{"formula": "NpLi8Te6", "sg": "R-3", "xc": "r2SCAN+rVV10", "Np 6d electron count per atom (filled states)": 2.4, "Np 5f electron count per atom (filled states)": 4.0, "occupied Np 5f band centre relative to the VBM [eV]": -0.75, "Te 5s electron count per atom (filled states)": 1.7, "occupied Te 5s band centre relative to the VBM [eV]": -9.78, "Te 5p electron count per atom (filled states)": 5.0}
{"formula": "Am2O2At", "sg": "C2/m", "xc": "DFT-r2SCAN", "density of states at the Fermi level with spin-orbit coupling [per eV per atom]": 0.94}
{"formula": "Pt2MgO6", "sg": "P-31m", "xc": "DFT-r2SCAN", "density of states at the Fermi level with spin-orbit coupling [per eV per atom]": 0.38, "cohesive energy including spin-orbit coupling [eV per atom]": 4.26}
{"formula": "Pt12Rh3Co", "sg": "P4/mmm", "xc": "DFT-r2SCAN", "magnetic moment at the Co site [Bohr magnetons]": 2.31}